| Crystal | Case | Method | Remark | log10 of the net rate per site in s⁻¹ at 150 °C, ignoring competing reactions | log10 of the net rate per site in s⁻¹ at 250 °C, ignoring competing reactions | log10 of the net rate per site in s⁻¹ at 350 °C, ignoring competing reactions |
|---|---|---|---|---|---|---|
| OH-terminated amorphous HfO2 (6.7 OH nm⁻²) | reaction Hf(NMe2)4 → HfC8H24N4(H)* (in which the surface's O-H bond parts, with what it took from the surface in brackets; Hf(NMe2)4 = tetrakis(dimethylamido)hafnium) at a full inhibitor layer of FC6H4NH2 (bound by FC6H4NH2 + OH* → C6H5NF* + H2O; 3.3 per nm²), 1.19 nm² supercell, gas pressure 10 Pa | transition-state theory on HSE06-D3(BJ)//r2SCAN+rVV10 | not checked against measurements; one patch of a glass that a learned potential made; the product can fall back, so it assumes a further step that takes 1 s; with estimated vibrations | -14.5 | -15.7 | -16.5 |